According to rev-vdW-DF2, 2L α-In₂Se₃ (AcBbA/BcCaB, tetrahedral sides inward) (site letters run upward, cations lowercase and anions uppercase, doped between two symmetric gate electrodes, Fermi statistics at 300 K, nuclei fixed) (remark: not checked against measurements; rough if the carriers fill a light pocket) has a Fermi level (VBM set to zero) when doped with 3×10¹³ holes per square centimetre of 30 meV, a Fermi level (VBM set to zero) when doped with 1×10¹³ holes per square centimetre of 60 meV, a Fermi level (VBM set to zero) when doped with 0.3×10¹³ holes per square centimetre of 91 meV, a Fermi-level offset E_F − E_c at an n-type sheet carrier concentration of 0.3×10¹³ cm⁻² of 57 meV, a Fermi-level offset E_F − E_c at an n-type sheet carrier concentration of 1×10¹³ cm⁻² of 133 meV and a Fermi-level offset E_F − E_c at an n-type sheet carrier concentration of 3×10¹³ cm⁻² of 376 meV.

According to rev-vdW-DF2, a 3-layer MoS₂ nanosheet with AbA CaC AbA interlayer registry (site letters run upward, cations lowercase and anions uppercase, doped between two symmetric gate electrodes, Fermi statistics at 300 K, nuclei fixed) (remark: not checked against measurements; rough if the carriers fill a light pocket) has a Fermi level (VBM set to zero) when doped with 3×10¹³ holes per square centimetre of -83 meV, a Fermi level (VBM set to zero) when doped with 1×10¹³ holes per square centimetre of -16 meV, a Fermi level (VBM set to zero) when doped with 0.3×10¹³ holes per square centimetre of 25 meV, a Fermi-level offset E_F − E_c at an n-type sheet carrier concentration of 0.3×10¹³ cm⁻² of -76 meV, a Fermi-level offset E_F − E_c at an n-type sheet carrier concentration of 1×10¹³ cm⁻² of -43 meV and a Fermi-level offset E_F − E_c at an n-type sheet carrier concentration of 3×10¹³ cm⁻² of -10 meV.